Calculations on Ca2PdGe3 [Fmmm] with r2SCAN yield a Ca 3d partial density of states at the Fermi level per eV per Ca atom of 0.27, a Pd 4d partial density of states at the Fermi level per eV per Pd atom of 0.21, a Ge 4s partial density of states at the Fermi level per eV per Ge atom of 0.010 and a Ge 4p partial density of states at the Fermi level per eV per Ge atom of 0.40. With r2SCAN, we obtain for K3Tb2ErO6 [C2/m] a nearest-neighbour bond length d(Er–O) of 2.28 Å, a nearest-neighbour bond length d(Tb–O) of 2.32 Å and a nearest-neighbour bond length d(K–O) of 2.77 Å.